Within r²SCAN ΔSCF, a Hf_Ti center in antiferrodistortive strontium titanium oxide (charge 0, atom: Sr with 12 O at 2.63 to 2.95 Å, 3.4 Å from the defect) (remark: such values missed their lab check, which had only other elements) is found to have a ΔBE(Sr 3d) vs. defect-free bulk of 0.05 eV, an initial-state term of ΔEB(Sr 3d) (defective minus perfect crystal) of 0.05 eV and a final-state contribution to the Sr 3d core-level shift relative to the perfect crystal of 0.00 eV. Within LC-ωPBE-D3(BJ)/SMD//B3LYP-D4, the reaction of H3PO4 with SiCl(SiH3)3 in aqueous solution to form HCl and Si(SiH3)3(OP(O)(OH)2) (1 mol dm⁻³ in pure water, undissociated forms, no explicit solvent) (remark: checked against only a few measurements) is found to have a ΔG_rxn at 25 °C of 19.0 kJ mol⁻¹. Within rev-vdW-DF2, OH adsorbed on Rh(111) (A = 1.01 nm²) (remark: lies above a mixture of thinner and denser layers in rev-vdW-DF2) is found to have a work function Φ at 6.0 nm⁻² of 5.08 eV, an average Bader charge per adsorbate at a coverage of 6.0 nm⁻² of -0.42 e, a work function Φ at 9.9 nm⁻² of 5.42 eV, an average Bader charge per adsorbate at a coverage of 9.9 nm⁻² of -0.41 e, a work function Φ at 14.9 nm⁻² of 5.13 eV and an average Bader charge per adsorbate at a coverage of 14.9 nm⁻² of -0.39 e. the second intermediate in the aqueous cleavage of the Si-N bond of SiF3-N(SiH3)2 (a cluster model of silicon nitride) by F⁻ (3 further explicit waters, etchant at 1 mol/L, associative path; at this point: adduct) was studied in B3LYP-D4/C-PCM, where its Si-N bond distance (bond to the leaving group) equals 1.818 Å, its new Si–O bond length equals 1.964 Å and its entering group–reaction centre–leaving group bond angle equals 88 degrees. Within RPBE-D3//r²SCAN+rVV10, AlMe3 adsorbed on amorphous InGaZnO4 with 6.9 OH per nm² (associative (non-dissociative) adsorption at 0.86 nm⁻²) (remark: not checked against measurements; one small patch, and a learned potential made the glass; the surface is metastable, as it has a lower form; at best metastable, as a reacted form is lower in r2SCAN+rVV10) is found to have an adsorption energy referenced to ½ (AlMe3)2 of -1.06 eV. A Zn atom (neighbours O at 1.90, 1.97 and 2.02 Å; nearest metal Zn at 2.73 Å; 1.57 Å from the defect) with the most spin in its sphere at an O vacancy (charge +1; the missing O was bonded to 1 In and 3 Zn; nearest metals Zn at 1.6 Å, Zn at 1.9 Å, In at 2.5 Å, Zn at 3.2 Å and Zn at 3.5 Å) in amorphous In-Ga-Zn oxide (In:Ga:Zn = 2:1:2) was studied in r2SCAN meta-GGA (remark: not checked against measurements; a learned potential made the glass; the isotropic part lacks core polarization; this form is never the stable one in HSE06), where its zinc-67 isotropic hyperfine constant equals 313 MHz, its smallest-magnitude ⁶⁷Zn A-tensor principal component equals 301 MHz, its ⁶⁷Zn hyperfine principal value (intermediate in magnitude) equals 303 MHz and its ⁶⁷Zn hyperfine coupling Azz (largest-magnitude principal value) equals 335 MHz. the gas-phase dissociative ionization e⁻ + nPrNH2 → NH2CH2CH2⁺ (rearranged) + CH3 + 2 e⁻ (parent molecule: propylamine) was studied in CCSD(T)//ωB97X-D3(BJ), where its thermochemical threshold Eth(0 K) equals 9.03 eV. Within rev-vdW-DF2, the reaction Si2Cl6* → SiCl2SiCl3* + Cl* on Si-terminated CoSi2(111) precovered with 2.7 Co per nm² (1.12 nm² cell) (remark: this method missed its lab check on clean surfaces' barriers; DFT didn't follow the whole path; the saddle is mainly another motion than the bond's breaking) is found to have a barrier height from the adsorbed reactant to the transition state of 0.04 eV and an energy of the activated complex relative to the reactant in the gas phase of -1.05 eV. A Ga atom (bonded to 4 O; 1.72 Å from the defect) at an O vacancy (charge +2; the missing O was bonded to 2 In, 1 Ga and 1 Zn; nearest metals Ga at 1.7 Å, Zn at 2.1 Å, In at 2.4 Å, In at 2.5 Å and In at 3.5 Å) in amorphous indium gallium zinc oxide with an atomic ratio of In:Ga:Zn = 2:3:1 was studied in LAK on r²SCAN geometries (remark: such values missed their lab check; a learned potential made the glass; includes a lasting rearrangement of the glass), where its C_Q (e²qQ/h) of ⁷¹Ga equals 16.0 MHz. Within r²SCAN on HSE06 geometries, the V_Ge–V_Si complex in zinc blende SiGe (an ordered alloy, charge +1, spin 1/2, about Cs symmetry, nucleus: Si with 4 Ge at 2.40 Å, 11.74 Å from the atom with the most spin) is found to have an atomic spin population (Voronoi partitioning) of 0.010 electrons. Within r²SCAN+rVV10, a BaTiO3(001) thin-film capacitor (polar tetragonal P4mm phase) with Co-terminated CoAl(001) electrodes at zero bias (short circuit) (tFE = 17 cation layers, BaO-terminated, CoAl (CsCl type) strained to the FE lattice, sharp interfaces, single domain) (remark: not checked against measurements; sensitive to spin; carriers spilled into the film in r2SCAN+rVV10, so barriers and fields reflect a pinned band edge, not the interface) is found to have an internal electric field along the film normal (positive along the polarization) of -2.4 MV/cm. an N dangling bond (backed by two Si) near the interface of nitrided SiO2 on Si0.75Ge0.25(110) strained to Si (0.2 Å into the Si0.75Ge0.25 from interface 2, Fermi level at the VBM of Si0.75Ge0.25, against H2 molecules) was studied in r2SCAN meta-GGA (remark: one site in one model; not checked against measurements), where its defect formation energy from the H-passivated site, charge state -1 equals 1.90 eV. Within HSE06-D3(BJ)//r²SCAN+rVV10 with a ωB97M-V cluster correction, the reaction Ge2H6(g) → Ge2H5* + H* (dissociative adsorption) at two bonded surface atoms (bare Si and bare Si) on otherwise H-terminated Si(110) (surface supercell of 1.25 nm²) (remark: not checked against measurements; other bonds change too; the product isn't quite the equation's) is found to have a reaction energy ΔE, separated reactants → product of -1.44 eV. Within PBEsol on HSE06 geometries, the Zr_Si–H_i complex in quartz (silicon dioxide) (P3221) (charge 0, spin 1/2, about C1 symmetry, nucleus: Zr with 4 O at 1.93 to 2.19 Å, part of the defect and with the most spin) (remark: hardly checked against measurements for such a metal; this charge is never the stable one; the orbital term is left out, and may be large; the isotropic part lacks core polarization) is found to have an axial hyperfine parameter b of ⁹¹Zr (defined by A∥ = a + 2b) of -13.7 MHz. Within DFT (PBEsol), wurtzite AlN alloyed with Er at 4.17% of the cation sites (fully relaxed Al46Er2N48 supercell, one special quasi-random structure) (remark: the same calculation in r2SCAN+rVV10 missed its lab check) is found to have an ion-clamped dielectric constant perpendicular to c of 4.69 and a high-frequency dielectric constant parallel to the c axis of 4.91. CH2NH(a) → CH2(a) + NH(a), NiAl(110), Al/Ni termination was studied in harmonic transition-state theory on RPBE//rev-vdW-DF2, where its log10 of the forward rate constant in s⁻¹ at 200 °C equals 3.3, its log10 of the forward rate constant in s⁻¹ at 300 °C equals 5.1, its log10 of the forward rate constant in s⁻¹ at 400 °C equals 6.4, its log10 of the reverse rate constant in s⁻¹ at 300 °C, per site at unit coverages equals 4.0 and its log10 of the reaction probability per gas-surface collision at 300 °C equals -10.1. Within LC-ωPBE, a near-interface As dangling bond back-bonded to three Ga atoms in HfO2/GaAs(110) (1.3 Å into the GaAs from interface 1, the upper (110) face of GaAs against HfO2, total charge 0, reaction: As• + H2 → As-H + H) (remark: one path at one site in one model; the released atom ends up bonded, not free; an end point may not be fully relaxed; not checked against measurements) is found to have an energy of the transition state relative to the neutral passivated site alone and a free H atom of -0.32 eV and an energy of the final state relative to the neutral passivated site alone and a free H atom of -0.51 eV. a single gas-phase pair of neutral B and Lu atoms (lowest-lying state found, rV(r)/(Z_1Z_2) in atomic units) was studied in scalar-relativistic r²SCAN (remark: not checked against measurements), where its screening function χ at an internuclear separation of 0.15 Å equals 0.309, its screening function χ at an internuclear separation of 0.2 Å equals 0.227, its screening function χ at an internuclear separation of 0.25 Å equals 0.172, its screening function χ at an internuclear separation of 0.3 Å equals 0.134, its screening function χ at an internuclear separation of 0.35 Å equals 0.106 and its screening function χ at an internuclear separation of 0.4 Å equals 0.0839. Within ωB97M-V/SMD//B3LYP-D4 with no outer waters, aqueous [Cu(C4H4NO2)(H2O)] (linear, singlet, ligand bound by 1 amide N; ligand, in any protonation state: succinimidate) is found to have a Wiberg bond order from Cu to the ligand's amide N of 0.32 and a Cu–OH2 Wiberg bond index of 0.18. Within r2SCAN meta-GGA, a N_i center in hafnium metal (P63/mmc) (in 1 bar NH3 + 1 bar H2, provided no compound precipitates) (remark: this method missed its lab check on heats of solution; beyond the dilute limit, so only a formal value) is found to have a base-10 logarithm of the solid solubility of nitrogen at 100 °C in atoms per matrix atom of 50.6, a base-10 logarithm of the solid solubility of nitrogen at 400 °C in atoms per matrix atom of 28.6 and a base-10 logarithm of the solid solubility of nitrogen at 800 °C in atoms per matrix atom of 18.6. Within RPBE on rescaled r²SCAN geometries, an unsupported (110) film with a thickness of 0.44 nm, made of elemental silver (Fm-3m) (3 monolayers, 300 K, transport along [1-10]) (remark: not checked against measurements) is found to have a ballistic Landauer conductance per unit width at μ − EF = -0.2 eV of 5.22 G₀/nm, a ballistic Landauer conductance per unit width at μ − EF = -0.1 eV of 5.27 G₀/nm, a ballistic Landauer conductance per unit width at μ − EF = +0.1 eV of 5.48 G₀/nm and a ballistic Landauer conductance per unit width at μ − EF = +0.2 eV of 5.33 G₀/nm. Within DD-r²SCAN, the F_O–V_O complex in monoclinic hafnium dioxide (on O bonded to 4 Hf at 2.20 Å on average and O bonded to 3 Hf at 2.08 Å on average, magnetization 0 μB per cell at charge +1 and 1 μB per cell at charge 0) (remark: the host also self-traps holes; such values missed their lab check) is found to have a vertical transition energy for radiative hole capture, initial charge state 0 of 4.57 eV and a vertical photoionization energy for hole emission from charge state +1 of 6.30 eV. A C atom (bonded to H and 2 C; C-C 1.39 Å; the lower in binding energy of 2 such; one of 2 alike) of gaseous trimethoxy(phenyl)silane (SiPh(OMe)3) (free molecule) was studied in RPBE ΔSCF on r²SCAN+rVV10 geometries, where its C 1s BE (vs. E_vac, one-point calibration to experiment) equals 290.03 eV and its EB(C 1s) − EB(C 1s of C bonded to 4 H in gas-phase CH4) equals -0.81 eV. Within rev-vdW-DF2, SiI3OC(CH3)(CHC(CH3)(O)) adsorbed on Ni/Si-terminated NiSi(111) (remark: a lower, chelated state may have been missed) is found to have a shortest interfacial O–Si bond, adsorbate O to surface Si of 1.71 Å, a shortest interfacial C–Si bond, adsorbate C to surface Si of 2.02 Å, a shortest interfacial I–Si bond, adsorbate I to surface Si of 2.91 Å, a largest C-C bond length inside the adsorbate of 1.53 Å, a largest C-O bond length inside the adsorbate of 1.46 Å and an O–Si bond length in the adsorbate of 1.62 Å. tungsten substituting for gallium near the interface of amorphous HfO2 on amorphous InGa3Zn2O8 (distance from interface 1 into the amorphous InGa3Zn2O8: 1.5 Å) was studied in HISS (remark: one site in one model; shallow levels aren't counted; includes a wider rearrangement of the stack), where its stable charge state at the a-InGa3Zn2O8 VBM equals 3 e and its thermodynamically stable charge state for EF at the a-InGa3Zn2O8 CBM equals 2 e. A V_Au center in gold (Fm-3m) was studied in PBEsol + defect scattering theory, where its residual resistivity increase per at.% of defects, dilute limit equals 1.97 μΩ cm per at.%. annealed hcp Ru(11-20) surface with 7.5 randomly deposited O atoms per nm² (2-sample average, 80 Å² lateral cell) was studied in PBEsol + Boltzmann transport (remark: the same calculation in r2SCAN missed its lab check), where its surface diffuseness 1 − p (0 = fully specular) equals 0.818, its (ρ_film − ρ0)·t/2 for a thick film with two identical surfaces, averaged over current directions equals 6.33 μΩ cm nm, its (ρ − ρ_bulk)·d per surface of a thick film, current parallel to [0001] equals 3.57 μΩ cm nm and its (ρ − ρ_bulk)·d per surface of a thick film, current parallel to [1-100] equals 9.09 μΩ cm nm. The etch reaction YF3(s) + NH3(g) → YF3(NH3)(g) of periodic bulk crystal of YF3 (Pnma) was studied in rev-vdW-DF2//r²SCAN+rVV10 (remark: only r2SCAN+rVV10 has a lab check's verdict), where its ΔE_rxn per atom removed (overall reaction) equals 2.81 eV. gaseous AlHI (name: hydridoiodoaluminium) was studied in ωB97X-D3(BJ), where its Al–H distance equals 1.597 Å, its Al–I distance equals 2.468 Å and its H–Al–I angle equals 116 degrees. normal O site near the interface of an amorphous HfO2 film on amorphous In2O3 (1.6 Å into the amorphous In2O3 from interface 2, total charge +1, reaction: O-H → H on another O, sought towards the channel's middle) was studied in r2SCAN meta-GGA (remark: one path at one site in one model; not checked against measurements), where its reverse barrier equals 0.59 eV. Within DD-PBE0, chlorine incorporated in place of oxygen in an amorphous oxide of In, Ga and Zn in the atomic ratio 2:1:1 (on a fourfold-coordinated O site with In neighbors at 2.10, 2.17, 2.19 and 2.38 Å in the defect-free host) (remark: a learned potential made the glass; not checked against measurements; one site in one model) is found to have a reaction energy ΔE for V_O (charge 0) + ½Cl2 → filled site (charge +1) with EF at the conduction band minimum (negative if favourable) of -1.41 eV and a reaction energy ΔE for V_O (charge +2) + ½Cl2 → filled site (charge +1) with EF at the conduction band minimum (negative if favourable) of -2.88 eV. Within HSE06 on r²SCAN geometries, an In atom (bonded to 4 O; 3.53 Å from the defect) at an O vacancy (charge 0; the missing O was bonded to 3 In; nearest metals In at 1.5 Å, In at 1.9 Å, In at 2.9 Å, In at 3.5 Å and In at 3.7 Å) in amorphous indium gallium zinc oxide with an atomic ratio of In:Ga:Zn = 4:1:1 (remark: such values missed their lab check, which had only other elements; a learned potential made the glass; the structure isn't a minimum in HSE06) is found to have a ¹¹⁵In C_Q of -254 MHz.